Calculated properties

* Ta2S5 (space group C2/c): vdW-DF3-opt2 (remark: doubtful: it includes the strain energy of another functional's geometry) formation energy -0.93 eV per atom
* RbInSe (space group #63): MACE-MPA-0 (machine-learned potential) volume 35.5 Å³ per atom
* BaCaF2 (space group R-3m), +0.8% uniaxial strain along [11-20]: HSE06 computed band gap 0.00 eV
* Au4SnSiS6 (space group Cm): r²SCAN+SOC hole mass (harmonic mean over directions) 0.702 m_e